Calculated properties

TPSS predicts that Fe [Fm-3m] (remark: doubtful: it includes the strain energy of another functional's geometry) has an energy relative to the bcc structure of 332.4 meV/atom. DFT (r2SCAN) predicts that NbTiV2Si4 [Pmmm] has a density of states within about 0.2 eV of the Fermi level of 0.621 states/eV per atom. DFT (r2SCAN) predicts that VNaKF₅ [Cmcm, No. 63] has a calculated gap between filled and empty bands at the mesh's k-points, which can be wider than the band gap (0 if under 0.1 eV) of 1.19 eV. hybrid DFT (HSE06) predicts that GeS₂ (germanium(IV) sulfide) [P4₂/nmc, No. 137] has a calculated band gap of 2.29 eV. In experiments on GeS2 (amorphous), the optical gap is 3.07 eV. DFT (PBEsol) predicts that NiCoMn₂Sb₂ [R3m, No. 160] (pressurized to 6 GPa) has a lattice constant a of 4.020 Å, a lattice constant c of 19.75 Å, a density of 8.489 g/cm³ and a mean distance to the nearest neighbour of 2.453 Å. DFT (PBEsol) gives ScTaO₄ (scandium tantalate) [Cmmm, No. 65] (remark: doubtful: it includes the strain energy of another functional's geometry) an energy of formation of -3.19 eV/atom. MACE-MPA-0 (machine-learned potential) predicts that GaCsOSe [Pmm2, No. 25] has a volume of 26.2 Å³/atom. DFT (PBEsol) gives Sn7Ge2Si7 [P3m1] an energy of formation of 0.15 eV/atom. MACE-MPA-0+D3(BJ) (machine-learned potential) gives In3GaP3As [R3m] (-2% biaxial strain in the (0001) plane) an energy relative to the unstrained cell of 8.650 meV/atom and a mean in-plane stress, positive in tension of -2.806 GPa. LDA (VWN) predicts that TiTaAl2 [Amm2] has a density of states within about 0.4 eV of the Fermi level of 0.655 states/eV per atom. PET-MAD-S 1.6 (machine-learned potential) gives MgGaAlO₄ [R3m, No. 160] (+2.4% biaxial strain in (112̄0), no Poisson relaxation) an energy relative to the unstrained cell of 14.27 meV/atom and a mean in-plane stress, positive in tension of 8.758 GPa. DFT (PBEsol) gives TiAlO3 [R3c] (+3% uniaxial strain along [1-100]) a volume of 9.6 Å³/atom. DFT (PBEsol) predicts that ordered Hf₀.₂₅Zr₀.₂₅Ti₀.₅N [Pmmm, No. 47] (ε_biax = +1.6% in the (010) plane) has a lowest optical phonon at the zone centre (negative if imaginary) of 80.41 cm⁻¹. DFT (PBEsol) gives LiGaGe [P63mc] (-2% biaxial strain in the (0001) plane) a strain normal to the (0001) plane of 0.853 %. DFT (r2SCAN) gives V₂Mn₃In₃O₁₄ [P31m, No. 157] a net moment of 0.55 μB/atom. DFT (PBE) predicts that chalcopyrite magnesium silicon nitride [I4̄2d, No. 122] (pressurized to 5 GPa) has a volume of 10.5 Å³/atom.